In experiments on GeO2 (rutile, P42/mnm), the band gap is 4.68 eV.
Task: estimate the DSH result for GeO2 [Pna21].
Answer: calculated bandgap 8.29 eV

Q: What does SevenNet-l3i5 (machine-learned potential) give for RbAg<sub>2</sub>RhF<sub>6</sub> [R-3, #148] ((11-20) biaxial strain, ε<sub>∥</sub> = +1.6%, ε<sub>⊥</sub> = 0)?
A: The E<sub>strained</sub> − E<sub>unstrained</sub> is 2.040 meV atom⁻¹ and the ⟨σ<sub>∥</sub>⟩ (tension positive) is 1.129 GPa.

Task: estimate the PBEsol result for Al<sub>4</sub>NAs<sub>3</sub> [Amm2, #38] (remark: doubtful: the average over energy may be far from the value at the Fermi level itself, and can even change the other way).
Answer: average DOS within approximately ±0.2 eV of the Fermi level 0.136 states/eV per atom

Q: What does PBEsol give for Zn2SiO4 [I-42m] (remark: without LO-TO splitting)?
A: The highest Γ-point phonon frequency is 892 cm^-1.

Q: What does r2SCAN give for KLi<sub>2</sub>F<sub>3</sub> [Immm, #71] ((010) biaxial strain, ε<sub>∥</sub> = +1.6%, ε<sub>⊥</sub> = 0)?
A: The softest optical mode frequency at q = 0 (negative if unstable) is 125.2 cm^-1.

Q: What does SG4 give for Rb<sub>3</sub>AuBr<sub>2</sub> [Immm, #71]?
A: The calculated bandgap is 3.35 eV.

Q: What does MACE-MPA-0 (machine-learned potential) give for TaAu3 [Pmmn]?
A: The E<sub>form</sub> is 0.00 eV/atom.

Task: estimate the MN15-L result for VPt3 [Pm-3m] (+2% uniaxial strain along [111], other dimensions held) (remark: doubtful).
Answer: average Fermi velocity 2.922 10⁵ m/s